Calculated properties

KIrP (P4/nmm) | r2SCAN+rVV10 | states at Fermi level with spin-orbit coupling: 0.46 per eV per atom | cohesive energy with spin-orbit coupling: 4.36 eV/atom
Ba3Ru2Sn7 (Cmmm) | r2SCAN | resistivity times mean free path along worst axis: 48.7 ×10⁻¹⁶ Ω m²
Sc3C2 (R-3c) | r2SCAN | nearest neighbours (Sc–C): 2.29 Å
Ba3Zn5 (C2/m) | r2SCAN | volume: 28 Å³/atom
GdMnGe2O7 (Cmme) | r2SCAN+U | Curie Weiss temperature: -7.3 K
CaPt3Si (I4mm) | r2SCAN | states at Fermi level with spin-orbit coupling: 0.22 per eV per atom | cohesive energy with spin-orbit coupling: 5.41 eV/atom
MgTiPd2 (Fm-3m) | r2SCAN | shear modulus: 42.6 GPa | Young's modulus: 116 GPa | Poisson ratio: 0.36 | density: 7.57 g/cm³ | hydrostatic bulk modulus: 139 GPa | universal anisotropy index: 1.0
CrMnFeAl (R3m) | r2SCAN | states at the Fermi level per eV per atom of its element (Cr 3d): 0.46 | states at the Fermi level per eV per atom of its element (Mn 3d): 0.50 | states at the Fermi level per eV per atom of its element (Fe 3d): 0.66 | states at the Fermi level per eV per atom of its element (Al 3p): 0.13
Ba4Au3Br (Cmmm) | r2SCAN | shear modulus: 12.3 GPa | Young's modulus: 32.2 GPa | Poisson ratio: 0.30 | density: 6.70 g/cm³ | hydrostatic bulk modulus: 27.4 GPa | universal anisotropy index: 1.1
pyrochlore-type Am2Zr2O7 | r2SCAN | electron density of states mass: 5.0 m_e | effective density of conduction states at 300 K: 2.8e+20 per cm³ | distance to the next conduction band of its spin: 0.04 eV | distance to the conduction bottom of the other spin: 1.16 eV | hole mass: 5.2 m_e | hole density of states mass: 7.6 m_e
Rb2NaScF6 (Fm-3m) | r2SCAN | volume: 16 Å³/atom
YNi9In2 (P4/mbm) | r2SCAN | formation energy: -0.2 eV/atom
LiSeF5 (Cc) | r2SCAN | distance to the next valence band: 0.00 eV
BaMn2V2O8 (R-3) | r2SCAN+U | nearest neighbours (V–O): 1.66 Å | nearest neighbours (Mn–O): 2.14 Å | nearest neighbours (Ba–O): 3.00 Å
Zn2GaO2N (Cmc2_1) | r2SCAN | volume: 12 Å³/atom
WCoNiRu (Pmmm) | r2SCAN | electrons per atom (filled shells, Ru 4d): 7.4 | band centre from the Fermi level (filled shells, Ru 4d): -3.29 eV